DFT results

Calculations on the 193Ir Mössbauer resonance in Ti-Ir-Zn compound TiIr$_6$Zn$_5$ [Cmmm] with r²SCAN yield a mean isomer shift against Ir metal of -0.75 mm/s.
With r²SCAN, we obtain for the 193Ir Mössbauer resonance in Fe-Rh-Ir compound Fe$_2$RhIr$_9$ [P4/mmm] a mean isomer shift against Ir metal of 0.33 mm/s.